[PBEsol] ordered MnS0.5Se0.5 [P3m1], at the lattice parameters of Zn2SSe: ⟨dNN⟩ = 2.347 angstrom, ⟨dNN⟩ (Mn site, 4-fold coordination) = 2.383 angstrom
[PBEsol] ordered In0.5Ga0.5Sb [Cm]: a = 23.17 angstrom, lattice constant b = 4.465 angstrom, lattice constant c = 7.749 angstrom, density = 5.640 g/cm³, ⟨dNN⟩ = 2.694 angstrom, β angle of the conventional unit cell = 109.4 degrees
[PBE] Zr4MoN5 [R-3m]: density = 7.523 g/cm³, ⟨dNN⟩ = 2.261 angstrom, a = 3.231 angstrom, lattice constant c = 38.87 angstrom, ⟨dNN⟩ (Zr site, 6-fold coordination) = 2.285 angstrom
[rVV10] Ru2Cl3Br3 [Amm2], +1.6% biaxial strain in the (001) plane: a = 5.906 angstrom, lattice constant b = 10.98 angstrom, lattice constant c = 6.193 angstrom, density = 4.534 g/cm³, ⟨dNN⟩ = 2.456 angstrom, shortest center-to-vertex distance in the Ru coordination polyhedron = 2.415 angstrom
[r2SCAN] VSnTe4 [P2/m] (remark: not the ground state): net magnetization = 0.23 μB/atom
[MACE-MPA-0 (machine-learned potential)] AlBiO4 [I-4]: mean atomic volume = 19.7 Å³/atom
[WC] HfMoSi [Pnma]: density of states N(E) averaged over approximately EF ± 0.4 eV = 0.431 states/eV per atom
[PBE+D3(BJ)] HfZrSe4 [P-3m1], +1% biaxial strain in the (0001) plane: mean atomic volume = 24.6 Å³/atom
[PBEsol] ScAl3O6 [Pm]: average electron effective mass = 0.51 m0
[LDA] NbMoRuCo [Pmmm]: mean atomic volume = 13.8 Å³/atom
[HSE03] AlBN2 [R3m]: theoretical energy gap = 4.16 eV
[r2SCAN] MnFe2Au [Pmm2] (remark: not the ground state; doubtful: it includes the strain energy of another functional's geometry): formation enthalpy = -0.01 eV atom⁻¹
[PBE] SnGe [F-43m]: mean atomic volume = 30.1 Å³/atom
[PBEsol] GaCrP [P-62m], [1-100] axis strained by +1.6%, remaining dimensions unchanged (remark: doubtful: the cell may not be fully relaxed): ⟨dNN⟩ = 2.411 angstrom, shortest center-to-vertex distance in the Cr coordination polyhedron = 2.360 angstrom, distance from Cr to its farthest first-shell neighbor = 2.391 angstrom
[r2SCAN] zinc-blende GaP [F-43m]: density = 4.135 g/cm³, ⟨dNN⟩ = 2.359 angstrom, a = 5.449 angstrom, ⟨dNN⟩ (Ga site, 4-fold coordination) = 2.359 angstrom; vs experiment: density 4130 kg/m³ (cubic -43m), a = 5.45 Å (zincblende, table headed low temperature)
[r2SCAN] MgCd3S2Se2 [Amm2], -1.2% biaxial strain in the (010) plane: average electron effective mass = 0.16 m0